First-principles data

formula; space group; system; functional; result
WSc2N4; Fddd; -; DFT (r2SCAN); atomic volume 13 Å³/atom
CdI2-type TiTe2; -; -; GW (G0W0 from PBEsol); "mean density of states in a window of roughly ±0.2 eV centred on E_F 0.350 states/eV per atom; mean carrier speed at the Fermi energy 4.129 10⁵ m/s"
PdK2H6; Fm-3m; lattice fixed to that of Rb2PdH6; HSE03; calculated band gap E_g 4.3 eV
Ga2InY3La3Ge3; C2; +3% equibiaxial strain in (001), other strain components zero; DFT (PBEsol); lowest zone-centre optic mode frequency (negative when imaginary) 63.45 cm⁻¹